DFT results

Calculations on tetragonal TaRu (+2.4% axial strain in the [100] direction) with PET-OMAD-S (machine-learned potential) yield an energy relative to the unstrained cell of 5.094 meV/atom and a uniaxial stress, positive in tension of 3.928 GPa.
With PET-OMAD-S (machine-learned potential), we obtain for rocksalt rubidium bromide (-1% axial strain in the [001] direction) an energy relative to the unstrained cell of 0.381 meV/atom and a uniaxial stress, positive in tension of -0.323 GPa.